Computed values

Calculations on oxygen on Mo(110), after 29.4 L of O2 at 400 K with kinetic Monte Carlo on the mean of r²SCAN and BEEF-vdW yield a θ_O of 0.78 ML.